HSE06@PBE run on Al₄SbP₃ [P4̄3m, cubic], -1% uniaxial deformation along [001] finished: calculated band gap = 1.2 eV
r²SCAN run on FeCoPt₂ [P4/mmm, tetragonal] finished: calculated band gap = 0.0 eV
GGA-PBE run on Sn₂Ge₂SeTe₃ [Cm, monoclinic], +0.8% uniaxial deformation along [001] finished: calculated band gap = 0.4 eV
GW (G0W0@PBE) run on InBN₂ [P3m1, trigonal], under an applied pressure of 4 GPa finished: calculated band gap = 1.6 eV
PBE0@PBE run on YLuSi2O7 [C2], -1.5% biaxial strain in the (001) plane finished: calculated band gap = 7.6 eV
GGA-PBE run on NbAl [I4₁/amd, tetragonal] finished: calculated band gap = 0.0 eV
WC run on GeSi₄C₅ [I4̄m2, tetragonal], +1.2% uniaxial deformation along [110] finished: calculated band gap = 1.2 eV
r²SCAN run on WSbBr [P-6m2] finished: calculated band gap = 0.0 eV
HSE06@PBE run on NaLiNb₂O₆ [R3, rhombohedral], shear strain of +3% between the [0001] and [112̄0] directions finished: calculated band gap = 6.0 eV
HSE06@PBE run on In₄Ga₄P₅As₃ [Cm, monoclinic] finished: calculated band gap = 0.9 eV
WC run on LiAgCl₂ [P4/mmm, tetragonal] finished: calculated band gap = 1.1 eV
GGA-PBE run on LaYAl₂O₆ [I4̄2m, tetragonal], -0.8% uniaxial deformation along [100] finished: calculated band gap = 3.6 eV